First-principles data

r2SCAN+D3(BJ) run on C8H6Te2 (P2_1/c, #14), pressure: 1 GPa finished: atomic volume = 12.5 Å^3/atom
PBEsol+D3(BJ) run on RbMgAuTe2 (I-4m2, #119) finished: lowest Γ-point phonon frequency excluding acoustic modes (imaginary reported as negative) = 39.21 cm-1
PBEsol run on FeCoSi (Pnma, #62), (010) biaxial strain, ε = +1.2% finished: atomic volume = 10.6 Å^3/atom
SOGGA11 run on VCr2CoRh4 (I4/mmm, #139), pressure: 6 GPa finished: density of states within about 0.2 eV of the Fermi energy = 1.169 states/eV per atom, spin polarization ratio near the Fermi energy = 28.11 %, largest atomic spin magnetic moment = 0.870 μB
r2SCAN run on Ag2Sb2MnTe6 (C2/m, #12) finished: K_0 = 41 GPa
r2SCAN run on Ir5Cu (P4/mmm, #123) finished: atomic volume = 13.9 Å^3/atom
HSE06+D3(BJ) run on C3H3BrN2S3 (P2_1/m, #11) finished: calculated minimum vertical band gap = 2.406 eV, harmonic mean of the directional hole effective masses = 2.567 m_e
PBEsol+SOC run on Ca2Co3P (R-3m, #166) finished: magnetic moment = 0.20 μ_B/atom
rVV10 run on C2N2O6S2 (C2/c), at 6 GPa (remark: doubtful) finished: harmonic mean of the directional hole effective masses = 4.555 m_e
r2SCAN run on BaGa4O7 (Pmn2_1, #31), (001) biaxial strain, ε = -1% finished: atomic volume = 14.1 Å^3/atom
HSE06 run on BaYSe2H (P4/mmm, #123) finished: crystallographic density D_x = 4.853 g/cc, average distance from each atom to its closest neighbor = 2.668 Å, lattice parameter along the a axis = 5.542 Å, unit-cell edge length c = 4.292 Å, mean distance d_avg of the 2 nearest atoms from the H site = 2.146 Å
WC run on CsCdSbP2 (C2/m, #12) finished: density of states within about 0.2 eV of the Fermi energy = 0.099 states/eV per atom